[rev-vdW-DF2] ordered Ta0.5Nb0.5As0.5P0.5 in Imm2, (010) face, d_slab = 5.2 Å: density of states within about 0.2 eV of the Fermi level = 0.971 states/eV per atom